Task: estimate the r²SCAN-D4/SMD//B3LYP-D4 result for the aqueous-phase H2O2 oxidation of the SiH2(SiH3)-SiH3 cluster model of Si at its Si-Si bond (no further explicit waters, etchant at 1 mol/L, one-step oxidation) (remark: this method missed its lab check).
Answer: complexation free energy at 25 °C (reactant complex minus separated reactants) 26.0 kJ/mol, ΔG‡ relative to separated reactants for 2 Si-O bonds forming, Si-Si bond breaking and O-O bond breaking, 25 °C 155.0 kJ/mol and relative Gibbs energy of the post-reaction complex (25 °C, separated reactants as zero) -463.8 kJ/mol

Task: estimate the ωB97M-V/C-PCM//B3LYP-D4 result for the aqueous-phase H2O2 oxidation of the SiH(SiH3)2-SiH3 cluster model of Si at its Si-Si bond (2 further explicit waters, etchant at 1 mol/L, multistep oxidation) (remark: this method missed its lab check).
Answer: complexation free energy at 25 °C (reactant complex minus separated reactants) 35.1 kJ/mol, Gibbs free energy of the first transition state (Si-O bond formation) relative to the separated reactants at 25 °C 131.8 kJ/mol, relative Gibbs energy of the intermediate (bond unbroken, 25 °C, separated reactants = 0) 118.1 kJ/mol, ΔG(25 °C) for separated reactants → TS2 (Si–Si and O–O cleavage with Si–O formation and H transfer) 139.6 kJ/mol and relative Gibbs energy of the post-reaction complex (25 °C, separated reactants as zero) -451.8 kJ/mol

Q: What does LC-ωPBE-D3(BJ)/SMD//B3LYP-D4 give for Ti-N cleavage by F⁻(aq) in TiF3-NH2 (oxidized Ti nitride surface, cluster model) (3 further explicit waters, etchant at 1 mol/L, a path on which the metal first binds the new group) (remark: this method missed its lab check; includes the metal's uptake of water; the metal may hold too few waters)?
A: The complexation free energy at 25 °C (reactant complex minus separated reactants) is -95.1 kJ/mol.

Task: estimate the ωB97M-V/SMD//B3LYP-D4 result for the splitting in aqueous solution, by the F⁻ anion with the NH4⁺ cation, of the Si–N bond in the Si(NH2)(OH)2-NH2 cluster used to model silicon nitride (3 further explicit waters, etchant at 1 mol/L, its parts already together, associative path) (remark: this method missed its lab check).
Answer: complexation free energy at 25 °C (reactant complex minus separated reactants) 24.0 kJ/mol, Gibbs free energy of the first transition state (Si-F bond formation) relative to the separated reactants at 25 °C 40.9 kJ/mol, G_rel of the 1st intermediate (adduct, T = 25 °C, referenced to separated reactants) 28.4 kJ/mol, Gibbs energy ΔG of the 2nd intermediate (addition complex) relative to the infinitely separated reactants at 25 °C -18.2 kJ/mol, Gibbs free energy of TS3 (Si-N bond cleavage) relative to the separated reactants at 25 °C 1.7 kJ/mol and relative Gibbs energy of the post-reaction complex (25 °C, separated reactants as zero) -55.2 kJ/mol

Q: What does PBE0-D3(BJ)/SMD//B3LYP-D4 give for the reaction of HF in water that breaks the Si-O bond of Si(CH2Cl)(CH3)2-OSiH3 (cluster model of a silylated oxide or low-k film) (3 further explicit waters, etchant at 1 mol/L, associative path) (remark: this method missed its lab check)?
A: The complexation free energy at 25 °C (reactant complex minus separated reactants) is 28.3 kJ/mol, the G_rel of the intermediate (adduct, 25 °C, separated reactants as reference) is 105.4 kJ/mol and the relative Gibbs energy of the post-reaction complex (25 °C, separated reactants as zero) is 21.8 kJ/mol.

Task: estimate the ωB97M-V/SMD//B3LYP-D4 result for the aqueous cleavage of the Si-O bond of Si(OH)2-O in the ring Si(OH)2O(SiH2O)4 (a cluster model of SiO2) by water (helped by NH3) (3 further explicit waters, etchant at 1 mol/L, associative path) (remark: this method missed its lab check).
Answer: complexation free energy at 25 °C (reactant complex minus separated reactants) 5.0 kJ/mol, first transition-state free energy with respect to infinitely separated reactants (silicon–oxygen bond formation and hydrogen transfer, 25 °C) 44.5 kJ/mol, G_rel of the intermediate (adduct, 25 °C, separated reactants as reference) 34.9 kJ/mol, relative free energy of TS2 at 25 °C (Si-O cleavage, separated reactants taken as zero) 55.6 kJ/mol and relative Gibbs energy of the post-reaction complex (25 °C, separated reactants as zero) 16.5 kJ/mol

Task: estimate the ωB97M-V/C-PCM//B3LYP-D4 result for Sn–O bond cleavage in the Sn(OH)3–OZn(OH)(H2O)2 cluster (model of oxides of In, Ga, Zn or Sn such as IGZO or ITO) by aqueous HF2⁻ (3 further explicit waters, etchant at 1 mol/L, a path on which the metal first binds the new group) (remark: this method missed its lab check; includes the metal's uptake of water; the metal may hold too few waters; forms with a further bridge, which can be much lower, were left out).
Answer: complexation free energy at 25 °C (reactant complex minus separated reactants) -120.9 kJ/mol, Gibbs free energy of the first transition state (Sn-F bond formation) relative to the separated reactants at 25 °C -84.4 kJ/mol and Gibbs free energy of the first intermediate (bond intact, new non-water ligand on the metal) relative to the separated reactants at 25 °C -146.3 kJ/mol

Task: estimate the ωB97M-V/SMD//B3LYP-D4 result for Ge–Ge bond breaking in Ge(OH)3–GeH3 by F⁻ accompanied by NH4⁺ in aqueous medium, a molecular model of germanium (3 further explicit waters, etchant at 1 mol/L, its parts already together, associative path) (remark: this method missed its lab check).
Answer: complexation free energy at 25 °C (reactant complex minus separated reactants) 23.0 kJ/mol, Gibbs free energy of the first transition state (Ge-F bond formation) relative to the separated reactants at 25 °C 30.3 kJ/mol, G_rel of the 1st intermediate (adduct, T = 25 °C, referenced to separated reactants) 28.0 kJ/mol, ΔG_TS2 (Ge-Ge breaking, T = 25 °C, relative to the free reactants) 128.5 kJ/mol, relative free energy of the bond-cleaved second intermediate bearing a new group on its center (25 °C, sum of isolated reactants set to zero) 123.4 kJ/mol and TS3 free energy referenced to the free reactants (H transfer, 25 °C) 133.6 kJ/mol

Task: estimate the ωB97M-V/SMD//B3LYP-D4 result for the aqueous cleavage of the Sc-N bond of ScF2(H2O)-NHSc(OH)2(H2O) (a cluster model of ScN) by water (3 further explicit waters, in pure water, hydrolysis) (remark: this method missed its lab check; includes the metal's uptake of water; the metal may hold too few waters; forms with a further bridge, which can be much lower, were left out).
Answer: complexation free energy at 25 °C (reactant complex minus separated reactants) -82.8 kJ/mol, TS ΔG relative to infinitely separated reactants, Sc-N cleavage and H transfer, 25 °C -37.7 kJ/mol and relative Gibbs energy of the post-reaction complex (25 °C, separated reactants as zero) -147.2 kJ/mol

Q: What does r²SCAN-D4/SMD//B3LYP-D4 give for Si-H bond cleavage in SiH(SiH3)(OH)-H (Si cluster model) by aqueous HF (3 further explicit waters, etchant at 1 mol/L, associative path) (remark: this method missed its lab check)?
A: The complexation free energy at 25 °C (reactant complex minus separated reactants) is 16.3 kJ/mol, the G_rel of the intermediate (adduct, 25 °C, separated reactants as reference) is 47.6 kJ/mol, the G(TS2) − G(separated reactants) for the Si–H bond-breaking and H-transfer step at 25 °C is 44.8 kJ/mol and the relative Gibbs energy of the post-reaction complex (25 °C, separated reactants as zero) is -74.3 kJ/mol.

Task: estimate the ωB97M-V/SMD//B3LYP-D4 result for acidic Zr–N hydrolysis of ZrF3-NHZr(OH)3 (oxidized Zr nitride surface cluster) with H3O⁺(aq) (3 further explicit waters, etchant at 1 mol/L, hydrolysis) (remark: this method missed its lab check; includes the metal's uptake of water; the metal may hold too few waters; forms with a further bridge, which can be much lower, were left out).
Answer: complexation free energy at 25 °C (reactant complex minus separated reactants) -190.0 kJ/mol and TS ΔG relative to infinitely separated reactants, Zr-N cleavage and H transfer, 25 °C -127.5 kJ/mol

Q: What does PBE0-D3(BJ)/SMD//B3LYP-D4 give for the aqueous cleavage of the Ge-O bond of GeH(GeH3)2-OH (a cluster model of germanium) by OH⁻ (3 further explicit waters, etchant at 1 mol/L, associative path) (remark: this method missed its lab check)?
A: The complexation free energy at 25 °C (reactant complex minus separated reactants) is 11.0 kJ/mol, the first transition-state free energy with respect to infinitely separated reactants (germanium–oxygen bond formation and hydrogen transfer, 25 °C) is 38.8 kJ/mol, the G_rel of the intermediate (adduct, 25 °C, separated reactants as reference) is 38.2 kJ/mol, the G_rel of transition state 2 (H transfer and Ge–O bond rupture, 25 °C, zero at the isolated reactants) is 38.4 kJ/mol and the relative Gibbs energy of the post-reaction complex (25 °C, separated reactants as zero) is 12.6 kJ/mol.

Q: What does PBE0-D3(BJ)/SMD//B3LYP-D4 give for the cleavage of the Si–N bond in the silicon nitride model cluster Si(OH)3-NHSi(OH)3 by aqueous HF2⁻ in the presence of NH4⁺ (3 further explicit waters, etchant at 1 mol/L, its parts already together, associative path) (remark: this method missed its lab check)?
A: The complexation free energy at 25 °C (reactant complex minus separated reactants) is -1.6 kJ/mol, the Gibbs free energy of the first transition state (Si-F bond formation) relative to the separated reactants at 25 °C is 46.4 kJ/mol, the G_rel of the 1st intermediate (adduct, T = 25 °C, referenced to separated reactants) is 24.5 kJ/mol, the ΔG of TS2 vs. separated reactants (H transfer, 25 °C) is 33.8 kJ/mol, the Gibbs energy ΔG of the 2nd intermediate (addition complex) relative to the infinitely separated reactants at 25 °C is -10.6 kJ/mol and the Gibbs free energy of TS3 (Si-N bond cleavage) relative to the separated reactants at 25 °C is -1.9 kJ/mol.

Task: estimate the LC-ωPBE-D3(BJ)/SMD//B3LYP-D4 result for NH4⁺-assisted Sn–O cleavage by aqueous HF2⁻ in the Sn(OH)3-OSn(OH)3 model of SnO2 (3 further explicit waters, etchant at 1 mol/L, its parts already together, a path on which the metal first binds the new group) (remark: this method missed its lab check; includes the metal's uptake of water; the metal may hold too few waters; forms with a further bridge, which can be much lower, were left out).
Answer: complexation free energy at 25 °C (reactant complex minus separated reactants) -87.4 kJ/mol, first transition-state free energy with respect to infinitely separated reactants (tin–fluorine bond formation and hydrogen transfer, 25 °C) -69.9 kJ/mol, Gibbs free energy of the first intermediate (bond intact, new non-water ligand on the metal) relative to the separated reactants at 25 °C -123.1 kJ/mol, Gibbs energy of the Sn–F bond-forming transition state (TS2) at 25 °C measured from the reactants at infinite separation -84.2 kJ/mol, free energy of intermediate 2, with the bond unbroken and a new non-aqua ligand on the metal centre, relative to the isolated reactants at 25 °C -144.6 kJ/mol and Gibbs free energy of TS3 (Sn-O bond cleavage) relative to the separated reactants at 25 °C -91.6 kJ/mol

Task: estimate the ωB97M-V/C-PCM//B3LYP-D4 result for the aqueous cleavage of the Si-N bond of Si(NH2)(OH)2-NHSiH3 (a cluster model of silicon nitride) by OH⁻ with N(CH3)4⁺ (3 further explicit waters, etchant at 1 mol/L, its parts already together, associative path) (remark: this method missed its lab check).
Answer: complexation free energy at 25 °C (reactant complex minus separated reactants) -14.6 kJ/mol, first transition-state free energy with respect to infinitely separated reactants (silicon–oxygen bond formation and hydrogen transfer, 25 °C) 33.9 kJ/mol, G_rel of the 1st intermediate (adduct, T = 25 °C, referenced to separated reactants) 6.9 kJ/mol, ΔG(TS2, 2 H transfers) vs. separated reactants at 25 °C 21.2 kJ/mol, Gibbs energy ΔG of the 2nd intermediate (addition complex) relative to the infinitely separated reactants at 25 °C -12.8 kJ/mol and G_rel of TS3 (breaking Si···N bond, 2 H transfers, zero at separated reactants, 25 °C) 52.6 kJ/mol

Task: estimate the r²SCAN-D4/SMD//B3LYP-D4 result for Si–Br bond rupture by F⁻(aq) in the post-halogen-etch silicon model cluster Si(SiH3)3–Br (2 further explicit waters, etchant at 1 mol/L, associative path) (remark: this method missed its lab check).
Answer: complexation free energy at 25 °C (reactant complex minus separated reactants) 27.5 kJ/mol, G_rel of the intermediate (adduct, 25 °C, separated reactants as reference) -42.6 kJ/mol and relative Gibbs energy of the post-reaction complex (25 °C, separated reactants as zero) -50.8 kJ/mol

Q: What does PBE0-D3(BJ)/SMD//B3LYP-D4 give for the wet-etch step in which aqueous HF2⁻ cleaves the Si-Si bond of SiH2-SiH2 in the SiH2(SiH2)5 ring representing amorphous silicon (3 further explicit waters, etchant at 1 mol/L, associative path) (remark: this method missed its lab check)?
A: The complexation free energy at 25 °C (reactant complex minus separated reactants) is 28.3 kJ/mol, the ΔG‡(TS1) relative to separated reactants (Si–F formation + 2 H transfers, 25 °C) is 71.7 kJ/mol, the G_rel of the 1st intermediate (adduct, T = 25 °C, referenced to separated reactants) is 61.0 kJ/mol, the relative free energy of the bond-cleaved second intermediate bearing a new group on its center (25 °C, sum of isolated reactants set to zero) is 95.6 kJ/mol, the TS3 Gibbs energy vs. free reactants (2 H transfers, 25 °C) is 107.0 kJ/mol and the relative Gibbs energy of the post-reaction complex (25 °C, separated reactants as zero) is -25.4 kJ/mol.

Q: What does r²SCAN-D4/SMD//B3LYP-D4 give for the Si(OSiH3)2(SiH3)-H + H2O2 + HF reaction in water oxidizing the Si-H bond (cluster model of silicon's native oxide) (3 further explicit waters, etchant at 1 mol/L, its parts already together, multistep oxidation) (remark: this method missed its lab check)?
A: The complexation free energy at 25 °C (reactant complex minus separated reactants) is 32.2 kJ/mol, the G_rel of the intermediate (adduct, 25 °C, separated reactants as reference) is 61.2 kJ/mol, the Gibbs free energy of TS2 (H–O formation, Si–H and O–O cleavage, H transfer) relative to the separated reactants at 25 °C is 77.2 kJ/mol and the relative Gibbs energy of the post-reaction complex (25 °C, separated reactants as zero) is -437.6 kJ/mol.

Q: What does ωB97M-V/SMD//B3LYP-D4 give for H3O⁺-mediated Ge–O bond hydrolysis in Ge(OH)3–OGe(OH)3 (GeO2 cluster model) in aqueous solution (4 further explicit waters, etchant at 1 mol/L, associative path) (remark: this method missed its lab check; probably too high, as the hydronium must stay beside the bond)?
A: The complexation free energy at 25 °C (reactant complex minus separated reactants) is 18.4 kJ/mol, the Gibbs free energy of the first transition state (Ge-O bond formation) relative to the separated reactants at 25 °C is 38.5 kJ/mol, the G_rel of the 1st intermediate (adduct, T = 25 °C, referenced to separated reactants) is 34.7 kJ/mol, the Gibbs energy ΔG of the 2nd intermediate (addition complex) relative to the infinitely separated reactants at 25 °C is 37.8 kJ/mol, the Gibbs energy of the third reaction intermediate (adduct) minus the summed Gibbs energies of the individual reactants at 25 °C is 42.6 kJ/mol and the G_rel of the 4th TS (Ge–O bond-breaking step, 25 °C, separated reactants as reference) is 44.0 kJ/mol.

Q: What does LC-ωPBE-D3(BJ)/SMD//B3LYP-D4 give for H3PO4-mediated Si–N bond cleavage in the Si(OH)3-NHSiH3 cluster model of SiN_x in water (4 further explicit waters, etchant at 1 mol/L, associative path) (remark: this method missed its lab check)?
A: The complexation free energy at 25 °C (reactant complex minus separated reactants) is 23.8 kJ/mol, the Gibbs free energy of the first transition state (Si-O bond formation) relative to the separated reactants at 25 °C is 40.2 kJ/mol, the G_rel of the intermediate (adduct, 25 °C, separated reactants as reference) is 7.0 kJ/mol, the relative free energy of TS2 at 25 °C (Si-N cleavage, separated reactants taken as zero) is 24.5 kJ/mol and the relative Gibbs energy of the post-reaction complex (25 °C, separated reactants as zero) is -35.1 kJ/mol.

Task: estimate the ωB97M-V/C-PCM//B3LYP-D4 result for the aqueous cleavage of the Si-N bond of Si(SiH3)3-NHSiH3 (a cluster model of silicon-rich nitride) by water (3 further explicit waters, in pure water, associative path) (remark: this method missed its lab check).
Answer: complexation free energy at 25 °C (reactant complex minus separated reactants) 29.3 kJ/mol, G_rel of the intermediate (adduct, 25 °C, separated reactants as reference) 112.0 kJ/mol and relative Gibbs energy of the post-reaction complex (25 °C, separated reactants as zero) 3.9 kJ/mol

Task: estimate the r²SCAN-D4/SMD//B3LYP-D4 result for OH⁻-mediated Si–O bond scission in aqueous SiF3-OZr(OH)3 (a molecular model of zirconium silicate) (3 further explicit waters, etchant at 1 mol/L, associative path) (remark: this method missed its lab check; includes the metal's uptake of water; the metal may hold too few waters; forms with a further bridge, which can be much lower, were left out).
Answer: complexation free energy at 25 °C (reactant complex minus separated reactants) -75.8 kJ/mol, first transition-state free energy with respect to infinitely separated reactants (silicon–oxygen bond formation and hydrogen transfer, 25 °C) -53.0 kJ/mol, G_rel of the 1st intermediate (adduct, T = 25 °C, referenced to separated reactants) -92.9 kJ/mol, ΔG(TS2, 2 H transfers) vs. separated reactants at 25 °C -62.3 kJ/mol, Gibbs energy ΔG of the 2nd intermediate (addition complex) relative to the infinitely separated reactants at 25 °C -74.2 kJ/mol and Gibbs energy at 25 °C of the third activated complex (formation of the Si–O bond and transfer of hydrogen) taking the separated reactants as zero -50.9 kJ/mol

Q: What does LC-ωPBE-D3(BJ)/SMD//B3LYP-D4 give for Si-C bond breaking by OH⁻ in the water-solvated Si(OH)3-CH3 cluster model of a low-permittivity organosilicate (4 further explicit waters, etchant at 1 mol/L, associative path) (remark: this method missed its lab check)?
A: The complexation free energy at 25 °C (reactant complex minus separated reactants) is -5.3 kJ/mol, the Gibbs free energy of the first transition state (Si-O bond formation) relative to the separated reactants at 25 °C is 57.4 kJ/mol, the G_rel of the intermediate (adduct, 25 °C, separated reactants as reference) is 40.5 kJ/mol, the Gibbs free energy of TS2 (Si–C bond cleavage with H transfer) relative to the separated reactants at 25 °C is 141.8 kJ/mol and the relative Gibbs energy of the post-reaction complex (25 °C, separated reactants as zero) is -94.3 kJ/mol.

Task: estimate the PBE0-D3(BJ)/SMD//B3LYP-D4 result for the wet-etch scission of the Si-N bond in the silicon-rich nitride cluster Si(SiH3)3-NHSiH3 by HF (3 further explicit waters, etchant at 1 mol/L, associative path) (remark: this method missed its lab check).
Answer: complexation free energy at 25 °C (reactant complex minus separated reactants) 23.4 kJ/mol, Gibbs free energy of the first transition state (Si-F bond formation) relative to the separated reactants at 25 °C 62.8 kJ/mol, G_rel of the intermediate (adduct, 25 °C, separated reactants as reference) 15.5 kJ/mol and relative Gibbs energy of the post-reaction complex (25 °C, separated reactants as zero) 2.1 kJ/mol